[r2SCAN] YPdSn in Pnma, 119Sn Mössbauer spectrum: isomer shift against CaSnO3 or SnO2 (Sn) = 1.66 mm/s, quadrupole splitting (Sn) = -0.96 mm/s, field gradient Vzz (Sn) = 11.6 ×10²¹ V/m², field gradient's asymmetry (Sn) = 0.03
[r2SCAN+rVV10] ScGeTe4 in Cmc2_1: mean Bader charge (Sc) = 1.62 e, mean Bader charge (Ge) = 0.24 e, mean Bader charge (Te) = -0.46 e